- ligand dissociation step Ru[C(CH2)3](CO)(ad) → Ru(CO)(ad) + C(CH2)3(ad) at the (10-15) face of Ru, tmm: trimethylenemethane: rev-vdW-DF2 (remark: this method missed its lab check) activation energy (Ea) relative to the adsorbed reactant state 0.74 eV
- the reaction CCCHCHCCC* → CCHCHCC* + C2* on Mo(110): RPBE//rev-vdW-DF2 (remark: the saddle has no imaginary mode on a rigid slab) activation energy (Ea) relative to the adsorbed reactant state 1.09 eV